{"compound": "zincite (OZn)", "system": "Mo atom occupying a Zn lattice site, charge +2, spin 1, about C3v symmetry, nucleus: Zn with 4 O at 1.92 to 2.13 Å, 3.05 Å from the atom with the most spin, mean of 3 alike", "method": "DD-PBE0 on HSE06 geometries", "remark": "the isotropic part lacks core polarization", "isotropic part of the zinc-67 hyperfine coupling [MHz]": 10.1, "⁶⁷Zn anisotropic hyperfine constant b (A∥ = a + 2b) [MHz]": 0.24}